r²SCAN predicts that FeCaSi (P4/nmm) has a shear modulus of 43 GPa and a Young's modulus of 106 GPa. r2SCAN+rVV10 gives In5NaSe8 (F-43m) a shear modulus of 11 GPa and a Young's modulus of 30 GPa. r²SCAN predicts that cubic NiP2 (Pa-3) has a shear modulus of 121 GPa and a Young's modulus of 288 GPa. r2SCAN+rVV10 gives Au3BaKSb2 (R-3m) (spin polarisation off) a shear modulus of 11 GPa and a Young's modulus of 30 GPa.